Calculated properties

r2SCAN-D4//PBE0-D3(BJ) run on the gas-phase reaction TiCp2Cl2 + H2 → TiCp2HCl + HCl (remark: not checked against measurements) finished: enthalpy of reaction at 298 K = 115.4 kJ mol⁻¹
HSE06 on r2SCAN geometries run on Ga2O3 in the amorphous phase, Ga atom (bonded to 4 O; 3.96 Å from the defect) at an O vacancy holding one H (charge -1; as H on metal; the missing O was bonded to 4 Ga; nearest metals Ga at 1.2 Å, Ga at 1.5 Å, Ga at 3.2 Å, Ga at 3.4 Å and Ga at 3.4 Å) (remark: such values missed their lab check; a learned potential made the glass; metals trap two of the electrons, and in HSE06 such forms are almost never as stable as charge +1) finished: C_Q(⁷¹Ga) = 13.9 MHz
DFT-r2SCAN run on amorphous In-Zn oxide (In:Zn = 1:5), O atom (neighbours Zn at 1.99 Å (which has 4 O), Zn at 2.00 Å (3 O), Zn at 2.01 Å (4 O), Zn at 2.15 Å (4 O); 2.68 Å from the defect) at an O vacancy (charge +1; the missing O was bonded to 4 Zn; nearest metals Zn at 1.8 Å, Zn at 2.1 Å, Zn at 2.3 Å, Zn at 2.6 Å and Zn at 3.6 Å) (remark: not checked against measurements; a learned potential made the glass; it may ionize in a larger cell; this form is never the stable one in HSE06) finished: ¹⁷O a_iso = -45.9 MHz, smallest-magnitude principal value of the ¹⁷O hyperfine tensor = -38.7 MHz, ¹⁷O hyperfine coupling A_yy (intermediate-magnitude principal value) = -38.9 MHz, ¹⁷O hyperfine coupling A_zz (largest-magnitude principal value) = -59.9 MHz
HSE06 on r2SCAN geometries run on amorphous indium gallium zinc oxide with an atomic ratio of In:Ga:Zn = 5:1:3, Zn atom (with a share of the trapped electrons; neighbours O at 1.98, 2.02 and 2.09 Å; nearest metal In at 2.64 Å; 2.36 Å from the defect) at interstitial H (charge -1; as a hydroxyl; nearest metals Zn at 2.4 Å, Zn at 2.5 Å, In at 2.5 Å, In at 2.9 Å and In at 3.3 Å) (remark: such values missed their lab check; a learned potential made the glass; it may ionize in a larger cell; metals trap two of the electrons, and in HSE06 such forms are almost never as stable as charge +1; includes a lasting rearrangement of the glass) finished: QCC C_Q for Zn-67 = -19.1 MHz, η_Q = 0.20
DFT-r2SCAN run on amorphous InGaZnO4, Ga atom (bonded to 4 O; 3.69 Å from the defect) at interstitial H (charge -1; as a hydroxyl; nearest metals Ga at 2.5 Å, Ga at 2.7 Å, In at 2.8 Å, Ga at 3.2 Å and Zn at 3.2 Å) (remark: not checked against measurements; a learned potential made the glass; it may ionize in a larger cell; metals trap two of the electrons, and in HSE06 such forms are almost never as stable as charge +1; includes a lasting rearrangement of the glass; without the cell's charged background, about 0.2 eV higher per unit of positive charge; with the core hole its sign may differ) finished: initial-state chemical shift of the Ga 1s binding energy from its mean in the defect-free film = 0.22 eV, initial-state gallium 1s core-electron binding energy minus that of the same atom without the defect = 0.03 eV
scalar-relativistic r2SCAN run on isolated Zn⁰–Ga⁰ atom pair, lowest-energy state found, separate α and β spatial orbitals finished: number of excess majority-spin electrons at a distance of 0.6 Å = 1, number of excess majority-spin electrons at a distance of 0.7 Å = 1, number of excess majority-spin electrons at a distance of 0.8 Å = 1, number of excess majority-spin electrons at a distance of 0.9 Å = 3, number of excess majority-spin electrons at a distance of 1 Å = 3, number of excess majority-spin electrons at a distance of 1.1 Å = 3
G0W0@r2SCAN + r2SCAN relaxation energies run on cubic scandium(III) oxide, carbon replacing oxygen (remark: an unsure finite-size correction; a charge may not be stable; the host's gap may be too narrow; not converged with the cell's size; not checked against measurements) finished: (4+/3+) transition level above the valence band = 2.82 eV
LAK run on orthorhombic IrIn3 (Pnma), structure optimized with r2SCAN, axes chosen so that b > a > c finished: ballistic-limit conductance per cross-sectional area, current crossing the (111) plane = 0.327 ×10¹⁵ S/m²
LAK on r2SCAN geometries run on a-In-Ga-O (cation ratio In:Ga = 1:5), O atom (bonded to 1 In and 2 Ga; 2.49 Å from the defect) at an O vacancy holding two H (charge 0; as two H on metals; the missing O was bonded to 1 In and 3 Ga; nearest metals Ga at 2.1 Å, Ga at 2.1 Å, In at 2.3 Å, Ga at 2.8 Å and In at 3.5 Å) (remark: such values missed their lab check; a learned potential made the glass) finished: ¹⁷O NMR quadrupolar coupling parameter C_Q = 3.36 MHz
PBE0-D3(BJ)/SMD//B3LYP-D4 with no outer waters run on the aqueous conversion of [Bi(C6H4O2)(H2O)3]⁺ (roughly square pyramidal, singlet, ligand bound by 2 phenolic O) to [Bi(C6H4O2)(H2O)4]⁺ (octahedral, singlet, ligand bound by 2 phenolic O), balanced by liquid water; ligand, in any protonation state: catecholate (remark: not checked against measurements) finished: standard free energy change ΔG° at 25 °C = 6.5 kJ mol⁻¹
DFT-r2SCAN run on amorphous indium gallium zinc oxide with an atomic ratio of In:Ga:Zn = 3:1:2, O atom (bonded to 3 In at 2.11 to 2.15 Å), undefected host, quenched structure no. 4 (remark: such values missed their lab check; a learned potential made the glass) finished: ¹⁷O NMR quadrupolar coupling parameter C_Q = 5.21 MHz, η_Q = 0.46
ωB97M-V//ωB97X-D3(BJ) run on gas-phase bond cleavage in PH2⁻ yielding PH + H⁻ (remark: not checked against measurements) finished: ΔE_diss(0 K) = 3.77 eV
DFT-r2SCAN run on hexagonal aluminium nitride (P63mc), TED, Burgers vector 1/3⟨11-20⟩, line along [0001], glide plane (1-100), core structure: open 10 ring, dipole array with cores 18 Å apart (remark: not checked against measurements) finished: minimum relative change in atomic Voronoi volume at the dislocation core, relative to bulk = -9.0 %, max. ΔV/V_bulk of the atomic Voronoi cells at the core = 26.4 %
ωB97M-V/SMD//B3LYP-D4 with no outer waters run on the aqueous conversion of [SnF2(OH)3(H2O)]⁻ (octahedral, singlet) to [SnF2(OH)3]⁻ (trigonal bipyramidal, singlet), balanced by liquid water (remark: not checked against measurements) finished: standard free energy change ΔG° at 25 °C = 1.9 kJ mol⁻¹
transition-state theory on ωB97M-V//PBE0-D3(BJ) run on gas-phase reaction Nb(NtBu)(OtBu)3 → Nb(NtBu)(OH)(OtBu)2 + Me2C=CH2 (remark: not checked against measurements) finished: base-10 logarithm of the high-pressure limiting rate constant (in s⁻¹) at 200 °C = -12.9, base-10 logarithm of the high-pressure limiting rate constant (in s⁻¹) at 300 °C = -8.2, base-10 logarithm of the high-pressure limiting rate constant (in s⁻¹) at 400 °C = -4.8
r2SCAN-D4//ωB97X-D3(BJ) run on reactant complex of the gas-phase abstraction Ru(EtCp)(dmpd) + CH3 → Ru(CH3C(CH2)CHC(CH2)CH2)(EtCp) + CH4, doublet; dmpd: 2,4-dimethylpentadienyl (remark: not checked against measurements) finished: ΔH(298 K) relative to separated reactants = -17.6 kJ mol⁻¹
RPBE//rev-vdW-DF2 run on dissociation of adsorbed RhF into adsorbed Rh and adsorbed F on Al/Rh-terminated RhAl(110) finished: forward activation barrier from the adsorbed reactant = 0.50 eV
r2SCAN+rVV10 run on free-standing (011) slab of polar orthorhombic (Pca21) Hf0.5Zr0.5O2 with 8 cation layers, polar axis c, Hf and Zr in alternate planes, with 2 × (F⁻ added on the positive face and O replaced by F on the negative face) per 37 Å² cell, faces named by its polarization as cut (remark: not checked against measurements; the film left that phase as it relaxed, and what it became depends on the search) finished: ECN of cation layer 1 from the P+ surface = 5.5, ECN of cation layer 2 from the P+ surface = 6.7, ECN of cation layer 3 from the P+ surface = 6.5, ECN of cation layer 4 from the P+ surface = 6.9, ECN of cation layer 5 from the P+ surface = 6.8, ECN of cation layer 6 from the P+ surface = 6.5
RPBE + defect scattering theory run on cubic scandium trialuminide (Pm-3m), antimony replacing scandium (remark: not checked against measurements) finished: residual resistivity per atomic percent in the dilute limit = 10.8 μΩ cm per at.%
DFT-HSE06 run on α-germanium, defect pair of a substitutional phosphorus atom and a substitutional phosphorus atom, minimum-energy configuration at every charge state (remark: the pair may not be bound) finished: ΔE_f (q = +1, E_F = E_VBM) at a hydrostatic volume change ΔV/V_0 = -1.5% = -30 meV, ΔE_f (q = +1, E_F = E_VBM) at a hydrostatic volume change ΔV/V_0 = +1.5% = 27 meV, ΔE_f at -2% biaxial strain in the (001) plane, lowest-energy defect orientation, q = +1, E_F = E_VBM = 24 meV, ΔE_f at +2% biaxial strain in the (001) plane, lowest-energy defect orientation, q = +1, E_F = E_VBM = 205 meV, strain-induced shift in formation energy for the lowest-energy defect orientation, uniaxial stress along [110], -1% strain, q = +1, E_F = E_VBM = 18 meV, strain-induced shift in formation energy for the lowest-energy defect orientation, uniaxial stress along [110], +1% strain, q = +1, E_F = E_VBM = 14 meV
ωB97M-V//ωB97X-D3(BJ) run on the gas-phase dissociation TaF2(OH)⁺ → TaF2⁺ + OH (remark: not checked against measurements) finished: ΔE_diss(0 K) = 6.11 eV
RPBE + defect scattering theory run on orthorhombic titanium disilicide (Fddd), vanadium replacing titanium, a < b < c axis setting (remark: not checked against measurements) finished: average residual resistivity per at.% over crystal directions, dilute limit = 2.80 μΩ cm per at.%
TASK run on cubic Li2MgIn (Fm-3m) (remark: not checked against measurements) finished: product of bulk resistivity and electron mean free path, ρ₀λ, for constant mean free path = 12.5 ×10⁻¹⁶ Ω m²
r2SCAN+rVV10 run on Ta(NMe2)5 adsorbed on β-Si3N4(0001) with 6.0 F and 6.0 NH per nm², coverage 0.67 per nm², intact (remark: not checked against measurements) finished: adsorption energy (negative if bound) = -0.74 eV